First-principles data

compound; symmetry; functional; result
MnCuGa; P6_3/mmc; PBEsol+DMFT; "largest persistent d-electron local moment in the paramagnet 3.031 μ_B; maximum instantaneous local moment of a d shell 3.301 μ_B"
CuNb2Sb3; P-4m2; PBEsol+DMFT; "largest persistent d-electron local moment in the paramagnet 0.190 μ_B; maximum instantaneous local moment of a d shell 1.767 μ_B; quasiparticle mass enhancement 1/Z 1.137"
CaFeOS; Cmc21; PBEsol+DMFT; "largest persistent d-electron local moment in the paramagnet 3.753 μ_B; maximum instantaneous local moment of a d shell 3.789 μ_B"
HfTiP; P4/nmm; PBEsol+DMFT; "largest persistent d-electron local moment in the paramagnet 0.180 μ_B; maximum instantaneous local moment of a d shell 1.637 μ_B; quasiparticle mass enhancement 1/Z 1.162"